DFT results

PBEsol gives orthorhombic Ti2NbVO8 [No. 47] a total magnetic moment per atom of 0.1 Bohr magnetons per atom.